Computed values

compound & symmetry & system & functional & remark & result \\
\hline
SiC & F-43m & N interstitial at the C-core 90° Shockley partial dislocation, Burgers vector 1/6⟨112⟩, line along ⟨110⟩, glide plane (111), core structure: glide set, with the double-period reconstruction, one defect per 12.3 Å of line & HSE06 on r2SCAN geometries & the same calculation in r2SCAN missed its lab check in Si & binding energy to the dislocation (positive if they attract, Fermi level at mid-gap, charge 0 at the core and +1 in the bulk) 4.41 eV; binding energy to the dislocation (positive if they attract, charge +1) 4.25 eV; binding energy to the dislocation (positive if they attract, charge 0) 4.42 eV \\
Si & Fd-3m & gallium impurity on silicon site at an intrinsic (vacancy-type) Frank partial dislocation, Burgers vector 1/3⟨111⟩, line along ⟨110⟩, fault plane (111), core structure: 5/7 ring, with every atom fourfold, one defect per 15.4 Å of line & HSE06 on r2SCAN geometries & the same calculation in r2SCAN missed its lab check & binding energy to the dislocation (positive if they attract, charge -1) 0.53 eV \\